Computed values

| Compound | Space group | Theory | Result |
|---|---|---|---|
| monoclinic AgPuF₅ | No. 15 | r2SCAN | magnetization M 0.57 μB per atom |
| orthorhombic Y₂Sn | No. 62 | r2SCAN | CIE L* 75; CIELAB red-green coordinate a* 2; color parameter b* 2; chroma C* 3 |
| Sr2Ga3Ge4 | Cmce | r2SCAN | average volume per atom 21.6 Å³ per atom |
| monoclinic Ba₂RhF₈ | No. 12 | r2SCAN | E_f -3.10 eV/atom |
| triclinic C₁₁H₉ClN₄OS₂ | No. 2 | r2SCAN+rVV10 | conduction-band effective mass 11.00 m0 |
| C4H6O2S4 | P-1 | r2SCAN+SOC | spin-orbit-induced spin splitting in the valence band 0.00 meV; valence-band spin-splitting coefficient α 0.00 eV Å; energy separation of the spin-split conduction bands 0.00 meV; spin-splitting coefficient α_CB 0.00 eV Å |
| tetragonal Li₂NiPdCd₂In₂ | No. 115 | r2SCAN | electronic density of states at the Fermi level N(E_F) 0.32 per eV per atom |
| triclinic C₂H₆BF₄N₅ | No. 2 | r2SCAN+rVV10 | electron effective mass at 24° from the a axis 1.9 m0; electron effective mass at 5° from [101̄] 13 m0; electron effective mass at 6° from the normal to the ac plane 23 m0 |